First-principles data

r2SCAN+rVV10 run on Pb2O(OH)I in C2/m finished: energy of formation = -1.0 eV per atom